{"compound": "ZnIn2SnN4", "space_group": "I-4", "method": "HSE06", "calculated minimum direct band gap [eV]": 0.803}
{"compound": "MgH4O2BrCl", "space_group": "Cm", "method": "SOGGA11-X", "calculated minimum direct band gap [eV]": 7.345}
{"compound": "B2NP", "space_group": "P-4m2", "system": "+2% biaxial strain in the (001) plane, other dimensions held", "method": "HSE06", "calculated minimum direct band gap [eV]": 1.508}
{"compound": "Ba2ZnF6", "space_group": "P-3m1", "method": "LDA", "calculated minimum direct band gap [eV]": 5.655}
{"compound": "ilmenite-type calcium metaplumbate", "method": "TM", "calculated minimum direct band gap [eV]": 1.785}
{"compound": "ZnSb2Te", "space_group": "R3m", "method": "HSE06+D3(BJ)", "calculated minimum direct band gap [eV]": 0.514}
{"compound": "Zr3SnO8", "space_group": "P-43m", "method": "evGW0@r2SCAN", "calculated minimum direct band gap [eV]": 6.009}
{"compound": "ordered Ge2.5Si0.5N4", "space_group": "F-43m", "system": "biaxially strained by +0.75% in the (111) plane", "method": "PBEsol", "calculated minimum direct band gap [eV]": 1.817}